* SnPbTe$_2$ in P$\bar{1}$, ordered, space group C2/m: DFT-HSE06 calculated E$_{gap}$ 0.63 eV
* Mo in Im-3m, +2.4% uniaxial strain along [001]: spline MEAM (force field) strain energy 9.607 meV per atom, axial stress under uniaxial loading (tensile positive) 7.988 GPa
* Zn2CdO3 in Cmc21: GW (G0W0 from r2SCAN) calculated E$_{gap}$ 1.23 eV
* SrNa$_2$Se$_2$ in P$\bar{3}$m1: DFT-PBEsol ΔH$_f$ -1.43 eV/atom
* Bi$_2$ZnNi$_9$ in P4/mmm: DFT-r2SCAN DOS within ~0.4 eV of E$_F$ 0.618 states/eV per atom, spin polarization around the Fermi energy -17.52 %, polycrystalline shear modulus in the Voigt-Reuss-Hill approximation 67.02 GPa, VRH Young's modulus 177.1 GPa, C$_{11}$ 248.6 GPa, C$_{12}$ 118.3 GPa
* Ga$_3$Rh$_2$Fe in P4/mmm, at the lattice parameters of FeRh$_2$Al$_3$: DFT-PBEsol DOS within ~0.2 eV of E$_F$ 0.424 states/eV per atom, polycrystalline shear modulus in the Voigt-Reuss-Hill approximation 103.0 GPa, VRH Young's modulus 268.8 GPa, C$_{11}$ 351.5 GPa, C$_{12}$ 167.1 GPa, C$_{13}$ 170.1 GPa
* MnZn2WO6 in P1, spins 120° spiral: DFT-HSE06 calculated E$_{gap}$ 2.40 eV
* MnCaCs$_2$F$_6$ in P4/mmm: DFT-r2SCAN net magnetic moment μ 0.00 Bohr magnetons per atom
* Sn$_2$CoCu$_4$Ag in Pmm2, (010) biaxial strain, ε = -2%: DFT-PBEsol mean biaxial stress (tension positive) -3.763 GPa
* HfYGe in I4/mmm: MS2 DOS within ~0.2 eV of E$_F$ 1.304 states/eV per atom
* Ga$_6$In$_2$Y in P6/mmm: PET-OMat-S (machine-learned potential) (remark: without LO-TO splitting) maximum zone-center phonon frequency (no LO-TO splitting) 176 cm-1
* GeBi$_2$S$_2$Te$_2$ in Pmm2, 1 GPa: DFT-r2SCAN lattice parameter along the a axis 5.838 Å, b 6.021 Å, c 11.94 Å, density ρ 6.408 g/cm^3, mean nearest-neighbour distance 2.647 Å, shortest bond length from S to its first coordination sphere 2.267 Å